Within PBEsol, cubic cadmium(II) telluride (CdTe) [F-43m, #216] (compressed along the [110] axis, cell otherwise free to relax) (remark: past the first instability in r2SCAN) is found to have a σ_true (compression positive) at compressive strain ε = 22% of 11.1 GPa and a σ_true (compression positive) at compressive strain ε = 24% of 6.08 GPa.